First-principles data

- La4Ag2C (C2/m): r²SCAN electric field gradient (EFG) V$_{zz}$ at carbon nuclei -0.68 ×10²¹ V/m², C quadrupolar asymmetry parameter η$_{Q}$ 0.15
- ZnAuPd$_{2}$Sc$_{4}$ (R-3m): r²SCAN electric field gradient (EFG) V$_{zz}$ at gold nuclei 1.32 ×10²¹ V/m², Au quadrupolar asymmetry parameter η$_{Q}$ 0.00
- PtAuIn4 (P4/mmm): r²SCAN electric field gradient (EFG) V$_{zz}$ at platinum nuclei 1.33 ×10²¹ V/m², Pt quadrupolar asymmetry parameter η$_{Q}$ 0.00, electric field gradient (EFG) V$_{zz}$ at gold nuclei -1.29 ×10²¹ V/m², Au quadrupolar asymmetry parameter η$_{Q}$ 0.00, size of the Au NMR quadrupolar coupling C$_{Q}$ 17.1 MHz, highest NQR transition frequency for Au 8.53 MHz
- MgCu2Au2 (C2/m): r²SCAN electric field gradient (EFG) V$_{zz}$ at gold nuclei -7.47 ×10²¹ V/m², Au quadrupolar asymmetry parameter η$_{Q}$ 0.47, size of the Au NMR quadrupolar coupling C$_{Q}$ 98.8 MHz, highest NQR transition frequency for Au 51.2 MHz
- EuIrSi3 (I4mm): r²SCAN electric field gradient (EFG) V$_{zz}$ at iridium nuclei -8.21 ×10²¹ V/m², Ir quadrupolar asymmetry parameter η$_{Q}$ 0.00
- AuPtMg$_{2}$ (P4/mmm): r²SCAN electric field gradient (EFG) V$_{zz}$ at gold nuclei 5.07 ×10²¹ V/m², Au quadrupolar asymmetry parameter η$_{Q}$ 0.27, size of the Au NMR quadrupolar coupling C$_{Q}$ 67.0 MHz, highest NQR transition frequency for Au 33.9 MHz
- Ga$_{3}$IrY$_{2}$ (Cm): r²SCAN electric field gradient (EFG) V$_{zz}$ at iridium nuclei 8.63 ×10²¹ V/m², Ir quadrupolar asymmetry parameter η$_{Q}$ 0.48, size of the Ir NMR quadrupolar coupling C$_{Q}$ 170 MHz, highest NQR transition frequency for Ir 88.4 MHz
- AuZrHfN (Cmcm): r²SCAN electric field gradient (EFG) V$_{zz}$ at gold nuclei 29.4 ×10²¹ V/m², Au quadrupolar asymmetry parameter η$_{Q}$ 0.08, size of the Au NMR quadrupolar coupling C$_{Q}$ 389 MHz, highest NQR transition frequency for Au 195 MHz
- Cu$_{3}$PtY$_{4}$ (Pmm2): r²SCAN electric field gradient (EFG) V$_{zz}$ at platinum nuclei -21.2 ×10²¹ V/m², Pt quadrupolar asymmetry parameter η$_{Q}$ 0.45
- Al$_{2}$Pt$_{2}$Sr$_{3}$ (Pbcm): r²SCAN electric field gradient (EFG) V$_{zz}$ at platinum nuclei 31.4 ×10²¹ V/m², Pt quadrupolar asymmetry parameter η$_{Q}$ 0.61
- Hg$_{3}$Ce (P6$_{3}$/mmc): r²SCAN electric field gradient (EFG) V$_{zz}$ at mercury nuclei -13.2 ×10²¹ V/m², Hg quadrupolar asymmetry parameter η$_{Q}$ 0.95, size of the Hg NMR quadrupolar coupling C$_{Q}$ 124 MHz, highest NQR transition frequency for Hg 70.6 MHz
- PtRh$_{6}$Co (C2/m): r²SCAN electric field gradient (EFG) V$_{zz}$ at cobalt nuclei 3.17 ×10²¹ V/m², Co quadrupolar asymmetry parameter η$_{Q}$ 0.13, size of the Co NMR quadrupolar coupling C$_{Q}$ 32.2 MHz, highest NQR transition frequency for Co 6.89 MHz, electric field gradient (EFG) V$_{zz}$ at platinum nuclei -1.76 ×10²¹ V/m², Pt quadrupolar asymmetry parameter η$_{Q}$ 0.39
- AgPd$_{3}$Ba$_{8}$ (R-3m): r2SCAN+rVV10 electric field gradient (EFG) V$_{zz}$ at palladium nuclei -2.22 ×10²¹ V/m², Pd quadrupolar asymmetry parameter η$_{Q}$ 0.67, size of the Pd NMR quadrupolar coupling C$_{Q}$ 35.4 MHz, highest NQR transition frequency for Pd 9.88 MHz, electric field gradient (EFG) V$_{zz}$ at silver nuclei -2.87 ×10²¹ V/m², Ag quadrupolar asymmetry parameter η$_{Q}$ 0.00
- CaAu4Cd2 (I4/mmm): r²SCAN electric field gradient (EFG) V$_{zz}$ at gold nuclei 11.4 ×10²¹ V/m², Au quadrupolar asymmetry parameter η$_{Q}$ 0.49
- AlZn$_{2}$Pt$_{2}$NiZr$_{3}$ (Amm2): r²SCAN electric field gradient (EFG) V$_{zz}$ at platinum nuclei 36.5 ×10²¹ V/m², Pt quadrupolar asymmetry parameter η$_{Q}$ 0.10
- C$_{21}$H$_{30}$AuF$_{6}$Sb (R3): r2SCAN+rVV10 electric field gradient (EFG) V$_{zz}$ at gold nuclei 50.8 ×10²¹ V/m², Au quadrupolar asymmetry parameter η$_{Q}$ 0.00, size of the Au NMR quadrupolar coupling C$_{Q}$ 672 MHz, highest NQR transition frequency for Au 336 MHz